{"compound": "amorphous phase of In-Ga-Zn-O with 3:1:1 cation stoichiometry", "system": "In atom (neighbours O at 2.11, 2.16, 2.17, 2.17, 2.22 and 2.35 Å; nearest metal Zn at 2.95 Å; 3.39 Å from the defect) at an O vacancy with one H 2.4 Å away (charge 0; as H on metal; the missing O was bonded to 3 In and 1 Ga; the metals nearest to the vacant site are Ga at 1.6 Å, In at 2.3 Å, In at 2.5 Å, In at 3.6 Å and Ga at 3.8 Å)", "method": "HSE06 on r²SCAN geometries", "remark": "a learned potential made the glass; it may ionize in a larger cell; this form is never the stable one in HSE06", "s contribution to the local spin moment in the PAW sphere [electrons]": 0.004, "p spin population ρ_p inside the atom's PAW sphere [electrons]": 0.004, "n_d↑ − n_d↓ in the atom's PAW sphere [electrons]": 0.002}
{"compound": "amorphous Ga-Zn oxide (Ga:Zn = 1:5)", "system": "O atom (neighbours Zn at 1.94 Å (which has 3 O), Zn at 1.95 Å (4 O), Zn at 1.98 Å (4 O), Zn at 2.02 Å (4 O); 2.9 Å from the defect) at an O vacancy holding one H (charge 0; as H on metal; the missing O was bonded to 1 Ga and 2 Zn; nearest metals Ga at 1.6 Å, Zn at 1.9 Å, Zn at 1.9 Å, Zn at 2.9 Å and Ga at 3.2 Å)", "method": "LAK on r²SCAN geometries", "remark": "a learned potential made the glass; it may ionize in a larger cell; this form is never the stable one in HSE06", "s contribution to the local spin moment in the PAW sphere [electrons]": 0.006, "p spin population ρ_p inside the atom's PAW sphere [electrons]": 0.057}
{"compound": "amorphous ternary oxide containing gallium and zinc in a mole ratio of 2 to 1", "system": "O atom (neighbours Ga at 1.80 Å (which has 3 O), Ga at 1.84 Å (4 O), Zn at 2.00 Å (4 O); 2.81 Å from the defect) at an O vacancy (charge +1; the missing O was bonded to 2 Ga and 1 Zn; nearest metals Ga at 1.7 Å, Ga at 1.7 Å, Zn at 2.1 Å, Zn at 3.6 Å and Zn at 3.8 Å)", "method": "DFT (r2SCAN)", "remark": "a learned potential made the glass; this form is never the stable one in HSE06", "s contribution to the local spin moment in the PAW sphere [electrons]": 0.004, "p spin population ρ_p inside the atom's PAW sphere [electrons]": 0.048}
{"compound": "amorphous InGaZnO4 of low density (5.24 g/cm³)", "system": "In atom (neighbours O at 2.07, 2.08 and 2.15 Å; nearest metal Ga at 2.93 Å; 1.99 Å from the defect) with the most spin in its sphere at an O vacancy with one H 2.5 Å away (charge 0; as H on metal; the missing O was bonded to 1 In, 1 Ga and 1 Zn; the metals nearest to the vacant site are In at 2.0 Å, Zn at 2.2 Å, In at 2.6 Å, Ga at 3.1 Å and Zn at 3.1 Å)", "method": "HSE06 on r²SCAN geometries", "remark": "a learned potential made the glass; this form is never the stable one in HSE06", "s contribution to the local spin moment in the PAW sphere [electrons]": 0.153, "p spin population ρ_p inside the atom's PAW sphere [electrons]": 0.119, "n_d↑ − n_d↓ in the atom's PAW sphere [electrons]": 0.001}
{"compound": "amorphous ternary oxide containing gallium and zinc in a mole ratio of 1 to 1", "system": "O atom (neighbours Ga at 1.90 Å (which has 4 O), Zn at 1.99 Å (4 O), Zn at 2.00 Å (4 O), Zn at 2.04 Å (3 O); 3.24 Å from the defect) at an O vacancy with one H 2.5 Å away (charge 0; as H on metal; the missing O was bonded to 1 Ga and 2 Zn; the metals nearest to the vacant site are Ga at 1.6 Å, Zn at 1.7 Å, Zn at 2.3 Å, Ga at 3.2 Å and Ga at 3.4 Å)", "method": "HSE06 on r²SCAN geometries", "remark": "a learned potential made the glass; this form is never the stable one in HSE06", "s contribution to the local spin moment in the PAW sphere [electrons]": 0.003, "p spin population ρ_p inside the atom's PAW sphere [electrons]": 0.037}
{"compound": "amorphous phase of In-Ga-Zn-O with 10:1:1 cation stoichiometry", "system": "In atom (neighbours O at 2.03, 2.07, 2.10 and 2.15 Å; nearest metal In at 3.21 Å; 2.39 Å from the defect) at an O vacancy holding one H (charge 0; as H on metal; the missing O was bonded to 2 In and 1 Ga; nearest metals In at 2.1 Å, Ga at 2.2 Å, In at 2.4 Å, Zn at 3.8 Å and In at 3.9 Å)", "method": "LAK on r²SCAN geometries", "remark": "a learned potential made the glass; it may ionize in a larger cell; this form is never the stable one in HSE06", "s contribution to the local spin moment in the PAW sphere [electrons]": 0.005, "p spin population ρ_p inside the atom's PAW sphere [electrons]": 0.007, "n_d↑ − n_d↓ in the atom's PAW sphere [electrons]": 0.006}
{"compound": "amorphous phase of In-Ga-Zn-O with 1:1:2 cation stoichiometry", "system": "O atom (neighbours Ga at 1.86 Å (which has 3 O), Zn at 2.01 Å (4 O), Zn at 2.04 Å (4 O), Zn at 2.06 Å (4 O); H at 2.14 Å; 2.14 Å from the defect) at an O vacancy with one H 3.4 Å away (charge 0; as H on metal; the missing O was bonded to 2 Ga and 1 Zn; the metals nearest to the vacant site are Ga at 1.3 Å, Ga at 2.0 Å, Zn at 2.6 Å, Zn at 3.1 Å and Zn at 3.4 Å)", "method": "LAK on r²SCAN geometries", "remark": "a learned potential made the glass; this form is never the stable one in HSE06", "s contribution to the local spin moment in the PAW sphere [electrons]": 0.005, "p spin population ρ_p inside the atom's PAW sphere [electrons]": 0.068}
{"compound": "amorphous ternary oxide containing indium and gallium in a mole ratio of 1 to 5", "system": "H atom (neighbours Ga at 1.51 Å (which has 3 O), In at 2.17 Å (6 O); nearest O at 2.13 and 2.40 Å) at an O vacancy with one H 3.3 Å away (charge 0; as H on metal; the missing O was bonded to 3 Ga; the metals nearest to the vacant site are Ga at 1.4 Å, Ga at 1.8 Å, Ga at 2.2 Å, Ga at 3.2 Å and Ga at 3.6 Å)", "method": "DFT (r2SCAN)", "remark": "a learned potential made the glass; this form is never the stable one in HSE06", "s contribution to the local spin moment in the PAW sphere [electrons]": 0.002}
{"compound": "amorphous ternary oxide containing indium and gallium in a mole ratio of 1 to 1", "system": "O atom (neighbours Ga at 1.83 Å (which has 3 O), In at 2.10 Å (6 O), In at 2.45 Å (6 O); 2.99 Å from the defect) at an O vacancy (charge +1; the missing O was bonded to 1 In and 2 Ga; nearest metals Ga at 1.6 Å, In at 2.1 Å, Ga at 2.8 Å, In at 3.4 Å and Ga at 3.5 Å)", "method": "LAK on r²SCAN geometries", "remark": "a learned potential made the glass", "s contribution to the local spin moment in the PAW sphere [electrons]": 0.004, "p spin population ρ_p inside the atom's PAW sphere [electrons]": 0.081}
{"compound": "amorphous In-Ga-Zn oxide (In:Ga:Zn = 2:1:2)", "system": "In atom (neighbours O at 2.03, 2.06, 2.18, 2.19 and 2.58 Å; nearest metal In at 3.18 Å; 2.13 Å from the defect) at an O vacancy with one H 3.6 Å away (charge 0; as H on metal; the missing O was bonded to 1 In, 1 Ga and 1 Zn; the metals nearest to the vacant site are In at 1.9 Å, In at 2.0 Å, In at 2.1 Å, In at 3.3 Å and In at 3.8 Å)", "method": "DFT (r2SCAN)", "remark": "a learned potential made the glass; this form is never the stable one in HSE06", "s contribution to the local spin moment in the PAW sphere [electrons]": 0.006, "p spin population ρ_p inside the atom's PAW sphere [electrons]": 0.006, "n_d↑ − n_d↓ in the atom's PAW sphere [electrons]": 0.003}
{"compound": "amorphous ternary oxide containing indium and zinc in a mole ratio of 1 to 5", "system": "Zn atom (neighbours O at 1.95, 1.96 and 1.99 Å; nearest metal Zn at 2.86 Å; 1.96 Å from the defect) at an O vacancy with one H 2.1 Å away (charge 0; as H on metal; the missing O was bonded to 4 Zn; the metals nearest to the vacant site are Zn at 1.9 Å, Zn at 2.0 Å, Zn at 2.1 Å, Zn at 2.4 Å and Zn at 2.7 Å)", "method": "DFT (r2SCAN)", "remark": "a learned potential made the glass; it may ionize in a larger cell; this form is never the stable one in HSE06", "s contribution to the local spin moment in the PAW sphere [electrons]": 0.035, "p spin population ρ_p inside the atom's PAW sphere [electrons]": 0.032, "n_d↑ − n_d↓ in the atom's PAW sphere [electrons]": 0.006}
{"compound": "amorphous phase of In-Ga-Zn-O with 4:1:1 cation stoichiometry", "system": "In atom (neighbours O at 2.10, 2.11, 2.15 and 2.19 Å; nearest metal In at 3.26 Å; 2.07 Å from the defect) with the most spin in its sphere at an O vacancy with one H 2.9 Å away (charge 0; as H on metal; the missing O was bonded to 3 In and 1 Zn; the metals nearest to the vacant site are In at 2.1 Å, In at 2.2 Å, Zn at 2.3 Å, In at 2.3 Å and In at 3.6 Å)", "method": "HSE06 on r²SCAN geometries", "remark": "a learned potential made the glass; it may ionize in a larger cell; this form is never the stable one in HSE06", "s contribution to the local spin moment in the PAW sphere [electrons]": 0.107, "p spin population ρ_p inside the atom's PAW sphere [electrons]": 0.045, "n_d↑ − n_d↓ in the atom's PAW sphere [electrons]": 0.008}
{"compound": "amorphous ternary oxide containing gallium and zinc in a mole ratio of 1 to 2", "system": "O atom (neighbours Ga at 1.88 Å (which has 3 O), Zn at 1.93 Å (4 O), Zn at 2.00 Å (5 O), Zn at 2.09 Å (4 O); 2.92 Å from the defect) at an O vacancy holding one H (charge 0; as H on metal; the missing O was bonded to 1 Ga and 2 Zn; nearest metals Zn at 1.7 Å, Ga at 1.9 Å, Zn at 2.3 Å, Zn at 3.2 Å and Zn at 3.4 Å)", "method": "HSE06 on r²SCAN geometries", "remark": "a learned potential made the glass; it may ionize in a larger cell; this form is never the stable one in HSE06", "s contribution to the local spin moment in the PAW sphere [electrons]": 0.008, "p spin population ρ_p inside the atom's PAW sphere [electrons]": 0.044}
{"compound": "amorphous phase of In-Ga-Zn-O with 1:4:1 cation stoichiometry", "system": "O atom (neighbours Ga at 1.84 Å (which has 4 O), Ga at 1.92 Å (5 O), In at 2.15 Å (4 O); 5.39 Å from the defect) at an O vacancy holding one H (charge 0; as H on metal; the missing O was bonded to 3 Ga and 1 Zn; nearest metals Ga at 1.7 Å, Ga at 1.9 Å, Ga at 2.5 Å, Zn at 2.7 Å and Ga at 3.6 Å)", "method": "LAK on r²SCAN geometries", "remark": "a learned potential made the glass; it may ionize in a larger cell; this form is never the stable one in HSE06", "s contribution to the local spin moment in the PAW sphere [electrons]": 0.009, "p spin population ρ_p inside the atom's PAW sphere [electrons]": 0.082}
{"compound": "amorphous Ga2O3 (a-Ga2O3)", "system": "Ga atom (neighbours O at 1.81, 1.90, 1.92 and 2.03 Å; nearest metal Ga at 2.84 Å; 2.18 Å from the defect) at an O vacancy with one H 2.1 Å away (charge 0; as H on metal; the missing O was bonded to 2 Ga; the metals nearest to the vacant site are Ga at 1.2 Å, Ga at 2.2 Å, Ga at 3.2 Å, Ga at 3.5 Å and Ga at 3.5 Å)", "method": "DFT (r2SCAN)", "remark": "a learned potential made the glass; this form is never the stable one in HSE06", "s contribution to the local spin moment in the PAW sphere [electrons]": 0.011, "p spin population ρ_p inside the atom's PAW sphere [electrons]": 0.016, "n_d↑ − n_d↓ in the atom's PAW sphere [electrons]": 0.008}
{"compound": "amorphous phase of In-Ga-Zn-O with 2:1:1 cation stoichiometry", "system": "In atom (neighbours O at 2.09, 2.11, 2.16 and 2.28 Å; nearest metal Ga at 2.81 Å; 3.17 Å from the defect) with the most spin in its sphere at an O vacancy (charge +1; the missing O was bonded to 2 In, 1 Ga and 1 Zn; nearest metals Ga at 2.2 Å, Zn at 2.2 Å, In at 2.4 Å, In at 2.7 Å and In at 3.2 Å)", "method": "HSE06 on r²SCAN geometries", "remark": "a learned potential made the glass; this form is never the stable one in HSE06", "s contribution to the local spin moment in the PAW sphere [electrons]": 0.143, "p spin population ρ_p inside the atom's PAW sphere [electrons]": 0.070, "n_d↑ − n_d↓ in the atom's PAW sphere [electrons]": 0.005}
{"compound": "amorphous In-Ga-Zn oxide (In:Ga:Zn = 1:2:1)", "system": "Ga atom (neighbours O at 1.85, 1.88 and 1.93 Å; nearest metal Ga at 3.09 Å; 1.75 Å from the defect) with the most spin in its sphere at an O vacancy holding one H (charge 0; as H on metal; the missing O was bonded to 1 In, 2 Ga and 1 Zn; nearest metals Ga at 1.8 Å, In at 1.9 Å, Zn at 2.6 Å, Ga at 2.6 Å and In at 3.6 Å)", "method": "LAK on r²SCAN geometries", "remark": "a learned potential made the glass; this form is never the stable one in HSE06", "s contribution to the local spin moment in the PAW sphere [electrons]": 0.090, "p spin population ρ_p inside the atom's PAW sphere [electrons]": 0.088, "n_d↑ − n_d↓ in the atom's PAW sphere [electrons]": 0.006}
{"compound": "amorphous phase of In-Ga-Zn-O with 1:1:4 cation stoichiometry", "system": "In atom (neighbours O at 2.03 and 2.05 Å; H at 2.30 Å; nearest metal Zn at 3.17 Å; 2.3 Å from the defect) with the most spin in its sphere at an O vacancy holding one H (charge 0; as H on metal; the missing O was bonded to 1 In and 2 Zn; nearest metals Zn at 1.8 Å, Zn at 1.9 Å, In at 2.5 Å, Zn at 2.8 Å and In at 3.0 Å)", "method": "LAK on r²SCAN geometries", "remark": "a learned potential made the glass; this form is never the stable one in HSE06", "s contribution to the local spin moment in the PAW sphere [electrons]": 0.197, "p spin population ρ_p inside the atom's PAW sphere [electrons]": 0.097, "n_d↑ − n_d↓ in the atom's PAW sphere [electrons]": -0.007}
{"compound": "amorphous phase of In-Ga-Zn-O with 5:1:6 cation stoichiometry", "system": "O atom (neighbours Zn at 1.99 Å (which has 4 O), Zn at 2.02 Å (4 O), In at 2.11 Å (3 O), In at 2.19 Å (6 O); 3.36 Å from the defect) at an O vacancy holding one H (charge 0; as H on metal; the missing O was bonded to 2 In and 2 Zn; nearest metals In at 1.7 Å, In at 2.1 Å, Zn at 2.5 Å, Zn at 2.7 Å and Zn at 2.9 Å)", "method": "LAK on r²SCAN geometries", "remark": "a learned potential made the glass; it may ionize in a larger cell; this form is never the stable one in HSE06", "s contribution to the local spin moment in the PAW sphere [electrons]": 0.005, "p spin population ρ_p inside the atom's PAW sphere [electrons]": 0.059}
{"compound": "amorphous ternary oxide containing indium and gallium in a mole ratio of 1 to 2", "system": "In atom (neighbours O at 2.10, 2.12, 2.15 and 2.34 Å; H at 1.83 Å; nearest metal Ga at 3.02 Å; 1.83 Å from the defect) at an O vacancy with one H 2.4 Å away (charge 0; as H on metal; the missing O was bonded to 2 In and 1 Ga; the metals nearest to the vacant site are Ga at 1.7 Å, In at 2.0 Å, In at 2.6 Å, In at 3.1 Å and Ga at 3.5 Å)", "method": "LAK on r²SCAN geometries", "remark": "a learned potential made the glass; this form is never the stable one in HSE06", "s contribution to the local spin moment in the PAW sphere [electrons]": 0.001, "p spin population ρ_p inside the atom's PAW sphere [electrons]": 0.003, "n_d↑ − n_d↓ in the atom's PAW sphere [electrons]": 0.004}
{"compound": "amorphous Ga-Zn oxide (Ga:Zn = 5:1)", "system": "H atom (neighbours Ga at 1.61 Å (which has 3 O); nearest O at 2.54 and 2.57 Å; H at 1.82 Å) at an O vacancy holding two H (charge +1; as two H on metals; the missing O was bonded to 2 Ga and 1 Zn; nearest metals Ga at 1.8 Å, Ga at 2.2 Å, Zn at 2.3 Å, Ga at 2.9 Å and Ga at 3.2 Å)", "method": "HSE06 on r²SCAN geometries", "remark": "a learned potential made the glass; the structure isn't a minimum in HSE06; this form is never the stable one in HSE06", "s contribution to the local spin moment in the PAW sphere [electrons]": 0.085}
{"compound": "amorphous phase of In-Ga-Zn-O with 3:2:1 cation stoichiometry", "system": "In atom (neighbours O at 2.07, 2.12, 2.17 and 2.22 Å; H at 1.94 Å; nearest metal In at 3.25 Å; 1.94 Å from the defect) at an O vacancy holding one H (charge 0; as H on metal; the missing O was bonded to 2 In, 1 Ga and 1 Zn; nearest metals Zn at 1.9 Å, Ga at 2.0 Å, In at 2.5 Å, In at 3.0 Å and In at 3.6 Å)", "method": "HSE06 on r²SCAN geometries", "remark": "a learned potential made the glass; it may ionize in a larger cell; this form is never the stable one in HSE06", "s contribution to the local spin moment in the PAW sphere [electrons]": 0.019, "p spin population ρ_p inside the atom's PAW sphere [electrons]": 0.015, "n_d↑ − n_d↓ in the atom's PAW sphere [electrons]": 0.004}
{"compound": "amorphous ternary oxide containing indium and zinc in a mole ratio of 1 to 3", "system": "Zn atom (neighbours O at 1.85, 1.87 and 2.04 Å; nearest metal Zn at 2.87 Å; 2.71 Å from the defect) at an O vacancy holding one H (charge 0; as H on metal; the missing O was bonded to 4 Zn; nearest metals Zn at 1.9 Å, Zn at 2.1 Å, Zn at 2.1 Å, Zn at 2.7 Å and Zn at 3.3 Å)", "method": "LAK on r²SCAN geometries", "remark": "a learned potential made the glass; the structure isn't a minimum in HSE06; it may ionize in a larger cell; this form is never the stable one in HSE06", "s contribution to the local spin moment in the PAW sphere [electrons]": 0.020, "p spin population ρ_p inside the atom's PAW sphere [electrons]": 0.034, "n_d↑ − n_d↓ in the atom's PAW sphere [electrons]": 0.015}
{"compound": "amorphous phase of In-Ga-Zn-O with 4:2:3 cation stoichiometry", "system": "O atom (neighbours Zn at 2.00 Å (which has 3 O), Zn at 2.10 Å (4 O), In at 2.12 Å (3 O), In at 2.21 Å (6 O); 2.72 Å from the defect) at an O vacancy holding one H (charge 0; as H on metal; the missing O was bonded to 2 In and 2 Zn; nearest metals In at 1.9 Å, Zn at 2.2 Å, In at 2.3 Å, Zn at 2.3 Å and In at 3.3 Å)", "method": "DFT (r2SCAN)", "remark": "a learned potential made the glass; this form is never the stable one in HSE06", "s contribution to the local spin moment in the PAW sphere [electrons]": 0.004, "p spin population ρ_p inside the atom's PAW sphere [electrons]": 0.038}